DFT results

HSEsol run on LaCsBr4 (R-3m) finished: formation energy = -2.1 eV/atom
r²SCAN run on Co2MnH3 (I4_1/amd) finished: formation energy = 0.0 eV/atom